formula & case & method & remark & result \\
\hline
bare TiN(100) slab & reaction SiH3(NSi2H6) → SiH2(NSi2H6)* + H* at a full inhibitor layer of butanethiol (bound by BuSH → C4H9S* + ½ H2; 5.6 per nm²), less one molecule per cell,, lateral cell area: 1.78 nm² & r2SCAN+rVV10 & not checked against measurements; its electronic state is in doubt; the reference layer relaxed to a lower form & activation barrier (from the adsorbed state) 1.56 eV \\
α-cristobalite SiO2(101) with 4.9 Cl per nm² & reaction Cl* + Hf(NEtMe)4 → NEtMe* + HfCl(NEtMe)3 (Hf(NEtMe)4 = tetrakis(ethylmethylamido)hafnium), 1.63 nm² cell & HSE06-D3(BJ)//r2SCAN+rVV10 & r2SCAN+rVV10 missed its lab check on barriers; a lower path may exist & activation barrier (from the adsorbed state) 0.99 eV; transition-state energy (relative to the separated reactants) 0.18 eV \\
bare a-HfO$_{2}$ & reaction Ru(dmbd)(CO)3 → Ru(dmbd)(CO)2* + CO (Ru(dmbd)(CO)3 = tricarbonyl(2,3-dimethylbutadiene)ruthenium), lateral cell area: 1.19 nm² & HSE06-D3(BJ)//r2SCAN+rVV10 & r2SCAN+rVV10 missed its lab check on barriers; a lower path may exist; one patch of a glass that a learned potential made & activation barrier (from the adsorbed state) 1.39 eV; transition-state energy (relative to the separated reactants) 0.03 eV \\
β-Si3N4(0001) with 6.0 Si-H and 6.0 NH per nm² & reaction Si-H* + MoCl5 → Si-Cl* + MoHCl4, 1.50 nm² cell & optB88-vdW//r2SCAN+rVV10 & r2SCAN+rVV10 missed its lab check on barriers; includes a rearrangement of the surface; the adsorbed molecule has a nearly broken bond & activation barrier (from the adsorbed state) 0.84 eV \\
bare Ru(0001) surface & reaction TiBr4 → TiBr4* (between the inhibitors) at a full inhibitor layer of butanethiol (bound by BuSH → C4H9S* + ½ H2; 5.7 per nm²), less one molecule per cell,, lateral cell area: 1.57 nm² & optB88-vdW//r2SCAN+rVV10 & not checked against measurements; the adsorbed precursor is ionized, so this holds only at about one per cell; the inhibitors move aside, over an unknown barrier; the top may be a constrained point on the way into the layer & activation barrier (from the adsorbed state) 1.25 eV \\